Formula; Space group; Case; Theory; Remark; Result
CMo2; Pbcn; interstitial indium diffusion, a < c < b; PBEsol on r2SCAN geometries; not checked against measurements; "activation energy for migration in the [001] direction 0.55 eV; activation energy for migration in three dimensions 1.82 eV; transition-state solution energy of In, highest saddle, vs. elemental bulk In 8.33 eV"
SiTi; Pnma; vacancy-assisted vanadium migration, on the Ti site, paired with a V_Ti, axes b < c < a; optB86b-vdW on r2SCAN geometries; "not checked against measurements; activation energies built on it missed their lab check"; "activation energy for migration in the [010] direction 3.37 eV; upper bound on the barrier to 3D long-range migration, E_m 3.55 eV; energy of the highest solute–vacancy exchange transition state above the lowest-energy solute–vacancy pair 3.40 eV"
Si2Ta; P6_222; interstitial indium diffusion; RPBE on r2SCAN geometries; not checked against measurements; "activation energy for migration in the [001] direction 1.93 eV; activation energy for migration in three dimensions 2.22 eV; transition-state solution energy of In, highest saddle, vs. elemental bulk In 7.69 eV"
Al3Ru2; I4/mmm; vacancy-assisted scandium migration, substituting for Ru, as a complex with a vacant Ru site; optB86b-vdW on r2SCAN geometries; "not checked against measurements; a structure wasn't relaxed in its final electronic state; an upper bound; activation energies built on it missed their lab check"; "migration barrier within the (001) plane 2.94 eV; upper bound on the barrier to 3D long-range migration, E_m 8.33 eV; energy of the highest solute–vacancy exchange transition state above the lowest-energy solute–vacancy pair 2.36 eV"
TaB2; P6/mmm; Re migration by the vacancy mechanism, on Ta's site, paired with a vacancy of Ta; RPBE on r2SCAN geometries; "not checked against measurements; activation energies built on it missed their lab check"; "migration barrier within the (001) plane 4.73 eV; upper bound on the barrier to 3D long-range migration, E_m 7.24 eV; energy of the highest solute–vacancy exchange transition state above the lowest-energy solute–vacancy pair 3.78 eV"
in-plane migration of the substitutional Ge plus Ni-site vacancy pair along the Σ3 (111)[1-10] symmetric tilt boundary of NiAl with the CsCl structure; -; -; DFT (PBEsol); "not checked against measurements; a path might leave an antisite behind; a lower path may exist"; "energy barrier to migration along [1-10] 2.38 eV; energy barrier to migration along [11-2] 2.38 eV; migration barrier along the easiest direction, referenced to bulk -0.34 eV; migration barrier in the easiest direction minus the bulk's, plus the segregation energy -1.68 eV"
AlIr; Pm-3m; vacancy-assisted titanium migration, substituting for Al, as a complex with a vacant Al site; DFT (r2SCAN); "not checked against measurements; the ideal crystal is unstable in this method; activation energies built on it missed their lab check"; "activation energy for migration in three dimensions 3.58 eV; energy of the highest solute–vacancy exchange transition state above the lowest-energy solute–vacancy pair 3.58 eV"
CNTi2; I4_1/amd; interstitial rhenium diffusion, alloy with an ordered atomic arrangement; DFT (r2SCAN); not checked against measurements; "activation energy for migration in the [100] direction 1.13 eV; activation energy for migration in three dimensions 1.44 eV; transition-state solution energy of Re, highest saddle, vs. elemental bulk Re 11.32 eV"
diffusion of the pair of substitutional Al and a vacancy on Si sites along the (131) twin boundary in C54 TiSi2; -; lattice parameters labelled so that a < b < c; RPBE; not checked against measurements; "energy barrier to migration along [10-1] 1.22 eV; migration barrier in the plane, perpendicular to [10-1] 1.71 eV; migration barrier along the easiest direction, referenced to bulk 0.50 eV; migration barrier in the easiest direction minus the bulk's, plus the segregation energy -0.85 eV"
MoSi2; I4/mmm; Pd migration by the vacancy mechanism, on Si's site, paired with a vacancy of Si; optB86b-vdW on r2SCAN geometries; "not checked against measurements; an upper bound; activation energies built on it missed their lab check"; "migration barrier within the (001) plane 0.82 eV; upper bound on the barrier to 3D long-range migration, E_m 2.36 eV; energy of the highest solute–vacancy exchange transition state above the lowest-energy solute–vacancy pair 0.29 eV"
RhSi; Pnma; Ir migration by the vacancy mechanism, on Rh's site, paired with a vacancy of Rh, axes b < a < c; RPBE on r2SCAN geometries; "not checked against measurements; activation energies built on it missed their lab check"; "activation energy for migration in the [100] direction 2.75 eV; upper bound on E_m for in-plane migration in (001) 2.99 eV; upper bound on the barrier to 3D long-range migration, E_m 3.49 eV; energy of the highest solute–vacancy exchange transition state above the lowest-energy solute–vacancy pair 2.75 eV"
Ta4N5; I4/m; Li migration by the interstitial mechanism; RPBE on r2SCAN geometries; "not checked against measurements; the whole cell distorts, so it may depend on the cell's size; a lower path may be missing"; "activation energy for migration in the [001] direction 5.09 eV; upper bound on the barrier to 3D long-range migration, E_m 5.19 eV; transition-state solution energy of Li, highest saddle, vs. elemental bulk Li 4.17 eV"
diffusion of the pair of substitutional Sn and a vacancy on Si sites along the (211) twin boundary in C11b WSi2; -; -; RPBE; not checked against measurements; "energy barrier to migration along [1-20] 2.23 eV; energy barrier to migration along [21-5] 2.23 eV; migration barrier along the easiest direction, referenced to bulk 1.36 eV"
cubic Sc2O3; Ia-3; C migration by the interstitial mechanism, path: the lowest for long-range travel, charge -2; DFT (r2SCAN); not checked against measurements; migration barrier 1.95 eV
diffusion of the pair of substitutional Cu and a vacancy on Rh sites along the Σ3 (112)[1-10] symmetric tilt grain boundary in CsCl-type RhAl; -; -; DFT (r2SCAN); not checked against measurements; energy barrier to migration along [1-10] 3.50 eV